First-principles data

According to r2SCAN, an O atom (bonded to 3 Ga at 1.86 to 1.92 Å) (the 2nd highest in coupling of 3 such) in amorphous Ga-Zn mixed oxide with a molar Ga-to-Zn ratio of 2:1 (melt-quench model no. 1, without defects) (remark: such values missed their lab check; a learned potential made the glass) has a quadrupole coupling C_Q of ¹⁷O of 6.11 MHz and a field-gradient asymmetry η of 0.32.